First-principles data

[r2SCAN+rVV10] ruthenium(III) iodide (Pmmn, orthorhombic), (031) surface plane: specific surface energy = 0.17 J/m^2
[DFT-HSE06] chalcopyrite NaPN₂ (I-42d, tetragonal), temperature: 300: lattice thermal conductivity (LTC) along the highest-LTC direction, HSE06-BTE, 300 K = 16.80 W/m-K, mean lattice contribution to the thermal conductivity at room temperature with all elements monoisotopic (Boltzmann equation, HSE06) = 16.08 W/m-K, four-phonon scattering fraction for heat-carrying phonons at room temperature (BTE, HSE06) = 12.0 %, phonon MFP at 50% of cumulative κL at room temperature from the HSE06 Boltzmann transport equation = 47.2 nm, a-axis lattice thermal conductivity at room temperature (BTE, HSE06) = 16.80 W/m-K, b-axis lattice thermal conductivity at room temperature (HSE06, phonon BTE) = 16.80 W/m-K